Computed values

The (001) surface of TaMo2 [Cmcm] (4.5 Å film) was studied in WC (remark: doubtful: it includes the strain energy of another functional's geometry), where its specific surface energy equals 3.13 J m⁻². an ordered Ga0.5Al0.5Sb(11-20) slab [#156] (slab thickness = 11.0 Å) was studied in PET-OMat-S (machine-learned potential), where its specific surface energy equals 0.44 J m⁻². a hexagonal molybdenum phosphide(11-20) slab (slab thickness = 6.4 Å) was studied in DFT-PBEsol, where its specific surface energy equals 2.65 J m⁻². Within CHGNet 0.3.0 (machine-learned potential), a NiAs-type chromium monotelluride(10-10) slab (slab thickness = 3.5 Å) is found to have a specific surface energy of 0.36 J m⁻². Within DFT (r2SCAN), the (010) surface of TaNbCN [Cm] (6.0 Å film) (remark: doubtful: it includes the strain energy of another functional's geometry) is found to have a specific surface energy of 2.91 J m⁻². a NiCo2Ir(110) slab [#47] (slab thickness = 8.4 Å) was studied in PW91 (remark: not the ground state), where its specific surface energy equals 2.35 J m⁻². Within DFT-PBE, a NiMgF4(100) slab [#65] (slab thickness = 13.2 Å) is found to have a specific surface energy of 0.55 J m⁻². Within CHGNet 0.3.0 (machine-learned potential), an AlIn2P3(10-10) slab [#164] (slab thickness = 13.0 Å) is found to have a specific surface energy of 0.12 J m⁻². Within DFT (r2SCAN), the (010) surface of NbVO5 [Cm] (9.2 Å film) is found to have a specific surface energy of 0.71 J m⁻². Within PW91, a rocksalt lanthanum monoselenide(001) slab [#225] (slab thickness = 18.3 Å) (remark: doubtful: it includes the strain energy of another functional's geometry) is found to have a specific surface energy of 0.48 J m⁻². Within RPBE, a NiPtV(010) slab [#44] (slab thickness = 7.3 Å) (remark: doubtful: it includes the strain energy of another functional's geometry) is found to have a specific surface energy of 2.67 J m⁻². a Cs3HF2(001) slab [#71] (slab thickness = 19.2 Å) was studied in PBEsol+D3(BJ) (remark: doubtful: it includes the strain energy of another functional's geometry), where its specific surface energy equals 0.42 J m⁻². Within DFT-PBEsol, an ordered NiGe0.5Si0.5(010) slab [#11] (slab thickness = 5.1 Å) is found to have a specific surface energy of 1.88 J m⁻². Within MACE-MPA-0 (machine-learned potential), the (001) surface of MgSn2O5 [Cmcm] (10.2 Å film) is found to have a specific surface energy of 1.53 J m⁻². Within EAM (force field), the (100) surface of Co3NiCu2 [C2/m] (4.1 Å film) is found to have a specific surface energy of 1.77 J m⁻². a CrMo3N4(10-10) slab [#164] (slab thickness = 12.3 Å) was studied in DFT (LDA) (remark: doubtful: it includes the strain energy of another functional's geometry), where its specific surface energy equals 2.58 J m⁻². Within LDA (VWN), a Zn2CuNi(110) slab [#47] (slab thickness = 8.4 Å) (remark: doubtful: it includes the strain energy of another functional's geometry) is found to have a specific surface energy of 1.64 J m⁻². a MoNb2CN2(11-20) slab [#187] (slab thickness = 7.4 Å) was studied in DFT-PBE, where its specific surface energy equals 2.57 J m⁻². Within PET-OMat-S (machine-learned potential), the (100) surface of Ta2Nb3N5 [C2] (20.7 Å film) is found to have a specific surface energy of 2.71 J m⁻². The (010) surface of ZrTiGe2 [Amm2] (5.8 Å film) was studied in DFT (LDA), where its specific surface energy equals 1.85 J m⁻². Within DFT-PBE, the (010) surface of Ti2NbN3 [Immm] (8.6 Å film) is found to have a specific surface energy of 1.28 J m⁻². The (100) surface of chalcostibite CuSbS2 [Pnma] (12.0 Å film) was studied in DFT-PBEsol, where its specific surface energy equals 0.47 J m⁻². Within DFT (LDA), an AlGa2As3(100) slab [#119] (slab thickness = 10.2 Å) (remark: doubtful: it includes the strain energy of another functional's geometry) is found to have a specific surface energy of 0.83 J m⁻². Within DFT-PBEsol, a TiGeSi(110) slab [#22] (slab thickness = 8.4 Å) is found to have a specific surface energy of 2.13 J m⁻².